DFT results

amorphous phase of Zr₂Al₂O₇, reaction Al-O + HCl → Al-Cl + H-O of one molecule with one Al-O bond, at a single typical bond 2.08 Å long, where the attacked aluminum has 5 Al–O bonds and the leaving oxygen has 2 O–Al and 2 O–Zr bonds, the reacting one at 91°, 94° and 109° to the others; PBE0-D3(BJ) on r2SCAN+rVV10 geometries (remark: the same calculation in r2SCAN+rVV10 missed its lab check on reaction energies; a learned potential made the glass; other bonds change too; the search is unsure in glasses with a metal; the molecule falls apart with no barrier); product-state energy with the free molecule plus empty glass as the zero of energy (negative = more stable): 1.58 eV
the reaction MoH2(EtCp)2* → MoH2(cyclo[C(CH2CH2)CHCHCHCH])(EtCp)* + H* on Mo(110) precovered with 9.1 H per nm², 1.75 nm² cell; rev-vdW-DF2; C-H bond length in the transition state (breaking bond): 1.55 Å; TS imaginary mode frequency with a frozen slab (absolute value): 1015 cm⁻¹; net charge on the adsorbate at the saddle point (Bader partitioning): -1.64 e; zero-point vibrational energy correction to the forward reaction barrier: -0.15 eV
SiO₂(101) (α-cristobalite, 4.9 single silanols/nm²), band of the Si-O stretch of OH bonded to Si (mixed with the bend of OH bonded to Si; motion of the slab's own bonds; 5 modes per cell) at the reacting site before the step O-H* + Hf(MeCp)2Me(OMe) → O-Hf(MeCp)2(OMe)* + CH4, 1.6 nm² supercell; rev-vdW-DF2 (remark: not checked against measurements); IR band intensity per simulation cell (electric field along the surface normal): 320 km/mol
initially bare amorphous InGaZnO₄ slab with 3.4 O/nm² removed and 2 F added in place of each, removal of one surface atom as InF3(g), surface unit cell of 1.16 nm²; r2SCAN+rVV10 (remark: not checked against measurements; a rebuilt layer, which a real surface needn't reach; an upper bound; one patch of a glass that a learned potential made); removal energy at the easiest site found, with any ligands taken from the surface: 5.17 eV
a-InGaZnO (In:Ga:Zn = 3:2:1), O atom (bonded to 3 In and 1 Zn; 3.85 Å from the defect) at an O vacancy holding one H (charge -1; as H on metal; the missing O was bonded to 4 In; nearest metals In at 1.9 Å, In at 2.1 Å, In at 2.4 Å, In at 2.9 Å and Ga at 3.5 Å); r2SCAN (remark: such values missed their lab check; a learned potential made the glass; it may ionize in a larger cell; metals trap two of the electrons, and in HSE06 such forms are almost never as stable as charge +1); C_Q(¹⁷O): 3.37 MHz; η (EFG): 0.38
interstitial Nb atom in amorphous hydrogenated silicon carbonitride, a-SiCN:H, containing 39 at.% H, charge state q = +2, lowest-energy site per supercell, averaged over supercells; r2SCAN (remark: this method missed its lab check; the glass is a bond-switching model); shortest Nb–X distance (X = any atom): 1.81 Å
bare Pt(111) slab, O atom (bonded to C, and to Pt of the surface; accepting an H bond from O) of intact adsorbed acetylacetone (enol), at a coverage of 0.94/nm²; PBEsol ΔSCF on r2SCAN+rVV10 geometries (remark: not checked against measurements); core-level O 1s binding-energy shift (relative to O bonded to C in gaseous Hacac, after adding the adsorbate-free surface's work function): -1.07 eV
aqueous cleavage of the Si-N bond of SiCl(OH)2-NHSiH3 (a cluster model of nitride with leftover Cl) by H2F3⁻, 3 additional explicit H₂O, etchant at 1 mol L⁻¹, associative reaction path; PBE0-D3(BJ)/SMD//B3LYP-D4 (remark: this method missed its lab check; the change with temperature is unreliable; ωB97M-V's Si-N barriers are far below those from measured etch rates); log10(k_Eyring/s⁻¹) per bond at 80 °C with 1 mol/L etchant: 5.5